non-crystalline In-Zn oxide of metal composition In:Zn = 1:2, In atom (bonded to 5 O at 2.07 to 2.35 Å), pristine structure from quench run 4 by r2SCAN meta-GGA (remark: such values missed their lab check, which had only other elements; a learned potential made the glass) => QCC C_Q for In-115 225 MHz, quadrupolar asymmetry parameter ηQ 0.54
In2O3 in the amorphous state, In atom (bonded to 6 O; to 5 O without the defect; 3.44 Å from the defect) at an O vacancy holding two H (charge +2; as one H on metal and a hydroxyl; the missing O was bonded to 3 In; nearest metals In at 2.2 Å, In at 2.3 Å, In at 2.4 Å, In at 3.2 Å and In at 3.2 Å) by r2SCAN meta-GGA (remark: such values missed their lab check, which had only other elements; a learned potential made the glass) => QCC C_Q for In-115 -324 MHz, quadrupolar asymmetry parameter ηQ 0.44
non-crystalline In-Ga oxide of metal composition In:Ga = 1:1, In atom (bonded to 5 O at 2.08 to 2.26 Å) (the lower in coupling of 2 such), pristine structure from quench run 8 by r2SCAN meta-GGA (remark: such values missed their lab check, which had only other elements; a learned potential made the glass) => QCC C_Q for In-115 206 MHz, quadrupolar asymmetry parameter ηQ 0.34
non-crystalline In-Ga oxide of metal composition In:Ga = 2:1, In atom (bonded to 6 O; 3.49 Å from the defect) at interstitial H (charge -1; as a hydroxyl; nearest metals Ga at 2.3 Å, In at 2.4 Å, In at 2.5 Å, In at 2.7 Å and In at 2.8 Å) by LAK on r2SCAN geometries (remark: such values missed their lab check, which had only other elements; a learned potential made the glass; it may ionize in a larger cell; metals trap two of the electrons, and in HSE06 such forms are almost never as stable as charge +1) => QCC C_Q for In-115 -203 MHz
non-crystalline In-Ga oxide of metal composition In:Ga = 3:1, In atom (bonded to 6 O at 2.06 to 2.38 Å), pristine structure from quench run 7 by HSE06 on r2SCAN geometries (remark: such values missed their lab check, which had only other elements; a learned potential made the glass) => QCC C_Q for In-115 -318 MHz
amorphous indium gallium zinc oxide with an atomic ratio of In:Ga:Zn = 3:1:1, In atom (bonded to 6 O; 2.80 Å from the defect) at an O vacancy with one H 2.8 Å away (charge -1; as H on metal; the missing O was bonded to 3 In and 1 Ga; the metals nearest to the vacant site are Ga at 1.4 Å, In at 2.0 Å, In at 2.5 Å, In at 3.6 Å and Ga at 3.9 Å) by HSE06 on r2SCAN geometries (remark: such values missed their lab check, which had only other elements; a learned potential made the glass; metals trap two of the electrons, and in HSE06 such forms are almost never as stable as charge +1) => QCC C_Q for In-115 164 MHz
amorphous indium gallium zinc oxide with an atomic ratio of In:Ga:Zn = 2:3:1, In atom (bonded to 6 O; 3.71 Å from the defect) at an O vacancy (charge 0; the missing O was bonded to 1 In and 2 Ga; nearest metals In at 1.6 Å, Ga at 1.8 Å, Ga at 2.1 Å, In at 2.9 Å and In at 3.6 Å) by HSE06 on r2SCAN geometries (remark: such values missed their lab check, which had only other elements; a learned potential made the glass) => QCC C_Q for In-115 -191 MHz
amorphous In-Zn oxide (In:Zn = 2:1), In atom (bonded to 5 O and 1 H; to 6 O without the defect; 1.88 Å from the defect) at an O vacancy holding two H (charge 0; as two H on metals; the missing O was bonded to 2 In and 2 Zn; nearest metals Zn at 2.1 Å, In at 2.3 Å, In at 2.5 Å, In at 3.0 Å and Zn at 3.3 Å) by HSE06 on r2SCAN geometries (remark: such values missed their lab check, which had only other elements; a learned potential made the glass; includes a lasting rearrangement of the glass) => QCC C_Q for In-115 -174 MHz
amorphous In-Ga oxide (In:Ga = 1:2), In atom (bonded to 5 O; to 6 O without the defect; 3.21 Å from the defect) at an O vacancy (charge +2; the missing O was bonded to 3 Ga; nearest metals Ga at 2.1 Å, Ga at 2.4 Å, Ga at 2.5 Å, In at 3.2 Å and Ga at 3.3 Å) by r2SCAN meta-GGA (remark: such values missed their lab check, which had only other elements; a learned potential made the glass) => QCC C_Q for In-115 -369 MHz, quadrupolar asymmetry parameter ηQ 0.58
amorphous indium gallium zinc oxide with an atomic ratio of In:Ga:Zn = 4:1:1, In atom (bonded to 5 O at 2.04 to 2.43 Å), pristine structure from quench run 6 by HSE06 on r2SCAN geometries (remark: such values missed their lab check, which had only other elements; a learned potential made the glass) => QCC C_Q for In-115 -316 MHz
non-crystalline In-Zn oxide of metal composition In:Zn = 5:1, In atom (bonded to 5 O at 2.06 to 2.29 Å), pristine structure from quench run 4 by r2SCAN meta-GGA (remark: such values missed their lab check, which had only other elements; a learned potential made the glass) => QCC C_Q for In-115 -204 MHz, quadrupolar asymmetry parameter ηQ 0.61
amorphous indium gallium zinc oxide with an atomic ratio of In:Ga:Zn = 3:2:1, In atom (bonded to 6 O at 2.10 to 2.43 Å), pristine structure from quench run 6 by r2SCAN meta-GGA (remark: such values missed their lab check, which had only other elements; a learned potential made the glass; the sign means little, as η is near 1) => QCC C_Q for In-115 226 MHz, quadrupolar asymmetry parameter ηQ 0.90
amorphous indium gallium zinc oxide with an atomic ratio of In:Ga:Zn = 10:1:1, In atom (bonded to 5 O; to 6 O without the defect; 2.40 Å from the defect) at an O vacancy (charge 0; the missing O was bonded to 4 In; nearest metals In at 1.5 Å, In at 1.9 Å, In at 2.4 Å, In at 2.6 Å and In at 3.7 Å) by r2SCAN meta-GGA (remark: such values missed their lab check, which had only other elements; a learned potential made the glass; includes a lasting rearrangement of the glass) => QCC C_Q for In-115 147 MHz, quadrupolar asymmetry parameter ηQ 0.81
amorphous In-Ga oxide (In:Ga = 1:5), In atom (bonded to 5 O at 2.08 to 2.16 Å), defect-free, quenched sample 6 by HSE06 on r2SCAN geometries (remark: such values missed their lab check, which had only other elements; a learned potential made the glass) => QCC C_Q for In-115 307 MHz
non-crystalline In-Zn oxide of metal composition In:Zn = 1:1, In atom (bonded to 6 O; 3.46 Å from the defect) at interstitial H (charge -1; as H on metal; nearest metals In at 1.9 Å, Zn at 2.0 Å, In at 2.2 Å, In at 3.0 Å and In at 3.4 Å) by r2SCAN meta-GGA (remark: such values missed their lab check, which had only other elements; a learned potential made the glass; usually not the lowest form at this charge; includes a lasting rearrangement of the glass) => QCC C_Q for In-115 -105 MHz, quadrupolar asymmetry parameter ηQ 0.87
melt-quenched amorphous InGaZnO4 (quench rate 3 K/ps), In atom (bonded to 5 O; 2.68 Å from the defect) at interstitial H (charge +1; as a hydroxyl; nearest metals Ga at 2.2 Å, Zn at 2.4 Å, Zn at 2.4 Å, Zn at 2.5 Å and In at 2.7 Å) by HSE06 on r2SCAN geometries (remark: such values missed their lab check, which had only other elements; a learned potential made the glass) => QCC C_Q for In-115 302 MHz
non-crystalline In-Zn oxide of metal composition In:Zn = 1:3, In atom (bonded to 5 O at 2.08 to 2.22 Å), pristine structure from quench run 5 by r2SCAN meta-GGA (remark: such values missed their lab check, which had only other elements; a learned potential made the glass) => QCC C_Q for In-115 -154 MHz, quadrupolar asymmetry parameter ηQ 0.32